Crystal  Space group  System  Theory  Result
rhombohedral hafnium rhodium sulfide (Hf3RhS6)  R-3, #148  (11-20) face, 6.1 Å film  HSE06  calculated bandgap 0.0 eV
FeCo7  Fm-3m  Al substituting for Fe, 1 in 4  MACE-MPA-0 (machine-learned potential)  substitution energy -0.8 eV